Computed values

When N<sub>O</sub> (next to 1 Mn and 2 Ti) in MnTiO<sub>4</sub> (space group P2<sub>1</sub>/c, No. 14) (sublattice concentration 1/24) is calculated with HSE, the lattice constant a is 5.345 Å, the lattice constant b is 4.499 Å, the lattice constant c is 5.336 Å, the mean distance from the doped site to its 3 nearest neighbours is 1.971 Å and the change in volume per atom is 0.605 %.

When the (11-20) V<sub>2</sub>CS surface (space group R-3m, No. 166) (7.6 Å slab) is calculated with HSE (remark: doubtful: it includes the strain energy of another functional's geometry), the surface energy is 2.2 J/m2.

We ran r²SCAN+D3(BJ) on Hf<sub>5</sub>S<sub>6</sub>Se<sub>4</sub> (space group C2/m, No. 12) (remark: doubtful) and found that its electron effective mass is 0.58 m_e.

When Sb substituting for S (site 2 of 2) in CdHgS2 (space group Pmc21) (1 in 16) is calculated with HSE, the theoretical widest gap near the Fermi level is 0.755 eV and the theoretical gap between filled and empty levels is 0.000 eV.

We ran LDA on a nanosheet of Sb<sub>3</sub>AsS<sub>6</sub> (space group P2<sub>1</sub>/m, No. 11) (2-layer) and found that its theoretical band gap is 0.4 eV.

We ran r²SCAN+D3(BJ)-ATM on Te substituting for I (3-fold site) in RbBeI3 (space group C2/m) (1 in 18) (remark: doubtful: it includes the strain energy of another functional's geometry) and found that its substitution energy is 1.9 eV.

We ran GGA-PBEsol on PdTeI (space group P42/mmc) and found that its volume is 29 Å³/atom.

When the (100) Pd<sub>2</sub>Pt<sub>8</sub>Rh surface (space group C2/m, No. 12) (20.3 Å slab) is calculated with GGA-PBEsol, the surface energy is 2.2 J/m2.

We ran r²SCAN+SOC on the (110) surface of PtGe2 (space group Fm-3m) (10.6 Å film) and found that its surface energy is 0.8 J/m2.

When Sn<sub>2</sub>Al<sub>3</sub>PtSr<sub>3</sub> (space group P-62m, No. 189) is calculated with GGA-PBEsol, the density of states within about 0.4 eV of the Fermi level is 0.449 states/eV per atom.

We ran SOGGA11 on Ni substituting for Ga in Ta2GaC MAX phase (space group P63/mmc) (1 in 8) and found that its density of states within about 0.4 eV of the Fermi level is 0.389 states/eV per atom.

We ran PBEsol+DMFT on Sn<sub>Ge</sub> in AlFeGe (space group I4mm, No. 107) (sublattice concentration 1/9) and found that its largest lasting moment of a d shell in the paramagnet is 0.764 μB and its largest instantaneous moment of a d shell is 1.786 μB.